Mn-Fe-Co compound Mn5FeCo6 (Cmmm, no. 65), (150) surface plane / r²SCAN / surface energy γ: 2.34 J m⁻²
Sc-Ag-Pb compound Sc6AgPb (P-6m2, no. 187), (10-10) surface plane / r²SCAN / surface energy γ: 1.12 J m⁻²
ZnBe3Po4 (P3m1, no. 156), (11-21) surface plane / r2SCAN+rVV10 / surface energy γ: 0.50 J m⁻²
TlLa16Ir15O48 (P-1), (110) surface / r²SCAN (remark: may be polar) / surface energy γ: 1.31 J m⁻²
ZrInCuSe2S (Pnma, no. 62), (100) surface plane / r2SCAN+rVV10 / surface energy γ: 0.27 J m⁻²
magnesium cadmium oxide Mg2CdO3 (P-3m1, no. 164), (10-12) surface plane / r²SCAN / surface energy γ: 0.88 J m⁻²
Th2Tc3CoSi4 (Ccce), (021) surface, no spin / r²SCAN / surface energy γ: 1.78 J m⁻²
Sc3SeS2 (Immm, no. 71), (103) surface plane / r²SCAN / surface energy γ: 0.53 J m⁻²
Ca-Mg-Ni compound CaMgNi4 (F-43m, no. 216), (210) surface plane / r²SCAN / surface energy γ: 1.58 J m⁻²
ThTeS (Pnma), (100) surface / r²SCAN / surface energy γ: 0.67 J m⁻²
Rb3BAs2 (Immm, no. 71), (001) surface plane / r2SCAN+rVV10 / surface energy γ: 0.25 J m⁻²
Al6Na8HSi6O26F (P1, no. 1), (101) surface plane / r²SCAN / surface energy γ: 1.13 J m⁻²
Al3GaGe2SbAs3 (R3m, no. 160), (11-20) surface plane / r²SCAN / surface energy γ: 0.79 J m⁻²
As4Se3S3 (Cm), (010) surface / r2SCAN+rVV10 / surface energy γ: 0.51 J m⁻²
Mn3Fe2Ge3 (P63/mcm), (11-22) surface / r²SCAN / surface energy γ: 1.30 J m⁻²
zinc iridium sulfide ZnIr2S4 (Fd-3m, no. 227), (111) surface plane / r²SCAN / surface energy γ: 1.17 J m⁻²
Pt-Zr-Al compound Pt2ZrAl (P63/mmc, no. 194), (20-21) surface plane / r²SCAN / surface energy γ: 2.15 J m⁻²
thorium germanide ThGe (P63/mmc, no. 194), (20-21) surface plane / r²SCAN / surface energy γ: 1.31 J m⁻²
pyrochlore Tl2Ge2O7, (211) surface plane / r²SCAN / surface energy γ: 1.15 J m⁻²
SmFe2Si2 (I4/mmm), (105) surface / r²SCAN / surface energy γ: 1.75 J m⁻²
RuTaO4 (I41md), (310) surface / r²SCAN / surface energy γ: 1.56 J m⁻²
yttrium germanide YGe2 (Cmcm, no. 63), (061) surface plane / r²SCAN (remark: perhaps lowered by a distortion) / surface energy γ: 0.92 J m⁻²
InMg11Se8S4 (P1, no. 1), (10-1) surface plane / r²SCAN (remark: may be polar) / surface energy γ: 0.64 J m⁻²
ZnCdPBr (Pna21, no. 33), (021) surface plane / r2SCAN+rVV10 / surface energy γ: 0.49 J m⁻²
tetragonal thallium monofluoride (P4/nmm, no. 129), (102) surface plane / r²SCAN / surface energy γ: 0.14 J m⁻²
barium bismuth telluride Ba7Bi2Te4 (P1, no. 1), (110) surface plane / r2SCAN+rVV10 / surface energy γ: 0.55 J m⁻²
MoTeO6 (R-3, no. 148), (20-25) surface plane / r²SCAN / surface energy γ: 0.80 J m⁻²
barium bismuth indium selenide Ba2BiInSe5 (Pnma, no. 62), (210) surface plane / r2SCAN+rVV10 / surface energy γ: 0.40 J m⁻²
NaSbTe2 (P-3m1, no. 164), (20-21) surface plane / r2SCAN+rVV10 / surface energy γ: 0.37 J m⁻²
Be8Zn2Se7S3 (P1, no. 1), (102) surface plane / r2SCAN+rVV10 / surface energy γ: 0.70 J m⁻²
FeGa2 (P4/mmm), (112) surface / r²SCAN / surface energy γ: 1.66 J m⁻²
titanium(IV) fluoride (I41/a, no. 88), (001) surface plane / r2SCAN+U+rVV10 / surface energy γ: 0.27 J m⁻²